DFT results

A two-dimensional structure of AsBrZr (+2% biaxial strain in its plane) was studied in DFT (PBEsol) (remark: doubtful), where its VBM depth below vacuum equals 6.26 eV.
Within DFT (PBEsol), tetragonal Ir2Pd (space group I4/mmm, no. 139) (+1.6% biaxial strain in the (001) plane) is found to have a V/N of 14.5 Å^3/atom.
hexagonal Be2ClN2Y (space group P-6m2, no. 187) (-1.6% biaxial strain in the (0001) plane) was studied in DFT (PBE), where its conduction-band effective mass equals 0.99 m_e.
Within optB88-vdW, monoclinic ordered NbAs0.5P0.5 (space group Cc, no. 9) (-0.8% biaxial strain in the (001) plane) is found to have a computed band-gap energy of 0.00 eV.
orthorhombic Nb2P3Ta (space group Amm2, no. 38) was studied in SevenNet-l3i5 (machine-learned potential), where its wavenumber of the lowest-lying optical phonon at the Brillouin zone centre (negative if imaginary) equals 106.2 cm⁻¹.
trigonal Hf2NbO6 (space group P-3m1, no. 164) (-1.5% biaxial strain in the (0001) plane) was studied in r2SCAN meta-GGA, where its computed band-gap energy equals 0.00 eV.
cubic CsPbBr3 (space group Pm-3m) was studied in r2SCAN meta-GGA, where its conduction-band effective mass equals 0.23 m_e.
Within PET-OMat-S (machine-learned potential), rhombohedral BaHfO6Ti2 (space group R3, no. 146) is found to have a compression modulus of 140 GPa.
K2TeCl6 (space group P21/c) was studied in DFT (PBEsol), where its formation energy from the elements equals -1.32 eV per atom.
Within HSE06 hybrid DFT, beta-Ge3N4 (space group P63/m) is found to have a computed Eg^dir of 3.465 eV.
Within DFT-LDA, hexagonal BInN2 (space group P-6m2, no. 187) is found to have a density of states within about 0.2 eV of the Fermi energy of 0.110 states/eV per atom.
orthorhombic ordered W0.25Mo0.75S2 (space group Pmm2, no. 25) (+2% biaxial strain in the (010) plane) was studied in vdW-DF-C09, where its computed Eg^dir equals 1.156 eV.
cubic BiLi2Na (space group Fm-3m, no. 225) was studied in DFT (PBE), where its formation energy from the elements equals -0.50 eV per atom.
Within DFT-LDA, tetragonal FeNiSe2 (space group P-4m2, no. 115) (remark: not the ground state) is found to have a density of states within about 0.2 eV of the Fermi energy of 0.938 states/eV per atom, an avg. Fermi velocity vF of 2.385 10⁵ m/s, a degree of spin polarisation around EF of 44.09 % and a largest atomic spin magnetic moment of 1.122 μ_B.
orthorhombic ordered Mg0.25Cd0.75Se (space group Amm2, no. 38) (+3% uniaxial strain along [100]) was studied in revPBE, where its computed Eg^dir equals 0.873 eV.
Within revPBE, rhombohedral Au2In3Sn (space group R-3m, no. 166) (R-3m order with 50% unlike pairs) (remark: doubtful: it includes the strain energy of another functional's geometry) is found to have an E − E(R3m ordering) of -1.231 meV/atom.